Calculated properties

formula & case & theory & remark & ΔE‡ relative to the adsorbed reactants [eV] & ETS relative to the separated reactants [eV] & activation barrier for the reverse reaction, starting from the adsorbed products [eV] \\
\hline
α-cristobalite SiO₂(101) slab with 4.9 single Si–OH groups per square nanometer of surface & reaction Si-O-H* + AlMe3 → Si-O-AlMe2* + CH4 (next cycle's ligand exchange; following O-H* + SiCl4 → O-SiCl3* + HCl and then O-SiCl3* + H2O → O-SiCl2(OH)* + HCl and then O-SiCl2(OH)* + H2O → O-SiCl(OH)2* + HCl and then O-SiCl(OH)2* + H2O → O-Si(OH)3* + HCl; the grafted Si is bonded to one O of the surface), calculated in a cell of 1.63 square nanometers & HSE06-D3(BJ)//r2SCAN+rVV10 with a CCSD(T) cluster correction & r2SCAN+rVV10 missed its lab check on barriers & 0.67 & -0.54 & 1.76 \\